Crystal & Case & Theory & Result \\
\hline
pre-reaction complex of the gas-phase protolysis ZrF4 + (CH3)2NNH2 → Zr(CH3N(CH3)NH)F3 + HF & spin singlet & ωB97X-D3(BJ) & Zr-F distance (bond that the reaction breaks) 1.97 Å; Zr-F Mayer bond order (bond that the reaction breaks) 0.77; H-N distance (bond that the reaction breaks) 1.01 Å; H-N Mayer bond order (bond that the reaction breaks) 0.95; Zr-N distance (bond that the reaction forms) 2.38 Å; Zr-N Mayer bond order (bond that the reaction forms) 0.51 \\
the gas-phase protolysis ZrCl2F2 + HF → ZrClF3 + HCl & - & ωB97X-D3(BJ) & Zr-F distance (new bond in the first product) 1.89 Å; Zr-F Mayer bond order (new bond in the first product) 0.94; Hirshfeld charge on the Zr in the first product 0.96 e; H-Cl distance (new bond in the second product) 1.28 Å; H-Cl Mayer bond order (new bond in the second product) 0.99 \\